Computed values

According to HSE06-D3(BJ)//r2SCAN+rVV10 with a ωB97M-V cluster correction, the etch step (*Si)2(*SiH)SiCl + Cl2(g) → (*Si)2SiCl2 + *SiHCl (Cl2 breaking the Si-Si dimer bond) on mono-H-terminated Si(100)-(2×1) (one H bonded to each dimer atom) (lateral cell area of 1.18 nm²) (remark: r2SCAN+rVV10 missed its lab check on barriers; a lower path may exist) has a barrier height measured from the adsorbed state of 0.84 eV, a transition state energy with respect to the separated reactants of 0.56 eV, an Ea,rev of 4.11 eV and a maximum energy climb along the reaction path, from any state to a later one of 0.84 eV.
At the r2SCAN+rVV10 level, the reaction O-SiH3* + NH2 → O-SiH2* + NH3 (hydrogen abstraction by a radical; following O-H* + SiH3(NiPr2) → O-SiH3* + HNiPr2; the grafted Si is bonded to one O of the surface) on α-cristobalite SiO2(101) surface with 4.9 single silanol groups/nm² (periodic cell with a 1.63 nm² cross section) (remark: not checked against measurements; depends by tenths of an eV on whether the radical is hydrogen-bonded; depends on whether the radical takes a hydrogen bond) shows an intrinsic activation energy (adsorbed state to transition state) of 0.22 eV, a TS energy relative to isolated reactants of -0.26 eV, a ΔE‡_rev (adsorbed products → TS) of 1.04 eV and an overall barrier for reaction and desorption, taken as the largest uphill energy difference from any earlier to any later state of 0.58 eV.
According to RPBE//r2SCAN+rVV10, the etch step NF3(g) → 2 F (each on 3 Co) + NF (on 3 Co) (NF3 breaking its N-F bond) on bare Co(0001) (0.84 nm² cell) (remark: not checked against measurements) has a barrier height measured from the adsorbed state of 0.02 eV, a transition state energy with respect to the separated reactants of 0.39 eV, an Ea,rev of 4.91 eV and a maximum energy climb along the reaction path, from any state to a later one of 0.39 eV.
According to rev-vdW-DF2//r2SCAN+rVV10, the reaction Cl* + H* → HCl(g) (recombinative desorption) at the two atoms of one dimer (Si-Cl and Si-H) on otherwise clean Ge(001)-2×1, with its top layer of Si (2.56 nm² cell) (remark: r2SCAN+rVV10 missed its lab check on barriers; no saddle was found) has a forward activation energy of 2.62 eV.